Computed values

threefold-coordinated B bonded to two N and one O, in place of a Si dangling bond, near the Si₂N₂O/Si(001) interface, a-Si₂N₂O side of interface 2, d = 3.4 Å by r²SCAN (remark: one site in one model; not checked against measurements) → passivation reaction energy (negative if exothermic) exchanging atoms with α-rhombohedral B and Si (Fermi level at mid-gap of Si) -0.39 eV